## Cd-substituted h-BN monolayer with an adjacent V_N, Cd on the B sublattice, free-standing
HSE06 results
remark: depends on the cell's size; not checked against measurements
formation energy when neutral (from hcp Cd, α-B and N2 gas): 9.65 eV

## single P-for-Se substitution in a freestanding 2H-WSe2 monolayer strained in plane to ε_xx = ε_yy = −2%
rev-vdW-DF2 results
remark: depends on the cell's size; a carrier spreads over the cell; not checked against measurements
formation energy when neutral (from black P and solid Se): 1.30 eV